Simulation summary

Crystal & System & Method & Density of states within about 0.4 eV of the Fermi energy [states/eV per atom] \\
\hline
Td-WTe₂ & Sb_Te (site 4 of 4), with 12.5% antimony & PBE+D3(BJ) & 0.300 \\